PbPSe3 in P21/c, I replacing Se (site 1 of 3), 1 in 24 by PBEsol -> total spin magnetic moment of the cell 0.999 μ_B, maximum spin magnetic moment on a single atom 0.190 μ_B